Computed values

Q: What does DFT (LDA) give for ScGaAl2N4 [P-42m]?
A: The mean electron effective mass is 0.33 m_e.

Q: What does HLE16 give for Ag4IClBr2 [I-4]?
A: The hole mass (harmonic mean over directions) is 0.991 m_e.

Task: estimate the DFT-HSE06 result for Zr2TiCu2In3 [Amm2].
Answer: calculated band gap 0.00 eV

Task: estimate the DFT-r2SCAN result for alpha-PbO2 [Pbcn] (uniaxial strain ∥ [100]: +1%).
Answer: energy relative to the unstrained cell 0.405 meV/atom and uniaxial stress, positive in tension 0.971 GPa

Task: estimate the DFT-HSE06 result for InAlGa2P2Bi2 [Amm2].
Answer: density of states within about 0.4 eV of the Fermi level 0.042 states/eV per atom, shear modulus (Hill average) 32.07 GPa, Young's modulus (Hill average) 81.04 GPa, highest zone-centre vibration of the computed cell 353.3 cm⁻¹, energy of mixing from InGa3P2Bi2 and InAl3P2Bi2 in the Amm2 structure 2.176 meV/atom and Poisson's ratio (Hill average) 0.264

Q: What does PET-OMat-S+D3(BJ) (machine-learned potential) give for AuGaTe2 [P1] (-1% biaxial strain in the (001) plane)?
A: The volume is 27.7 Å³/atom.

Q: What does HISS give for Al3GaP2As2 [Amm2] (uniaxial strain ∥ [100]: +1.6%)?
A: The calculated smallest direct gap is 2.325 eV.

Task: estimate the HSE06+D3 result for RhBr3 [C2/m] (at p = 1 GPa).
Answer: volume 25.4 Å³/atom

Task: estimate the MS1 result for Pb5STe4 [R3m].
Answer: hole mass (harmonic mean over directions) 0.782 m_e

Q: What does SevenNet-0 (machine-learned potential) give for hexagonal Fe3Sn (applied [11-20]–[0001] shear of +1.8%)?
A: The energy relative to the unstrained cell is 0.469 meV/atom and the shear stress is 0.597 GPa.

Task: estimate the DFT-HSE06 result for MoW3 [Immm].
Answer: formation energy 0.00 eV/atom

Task: estimate the LAK result for YScAlN3 [P3m1] (uniaxial strain ∥ [1-100]: +1.6%).
Answer: calculated smallest direct gap 2.150 eV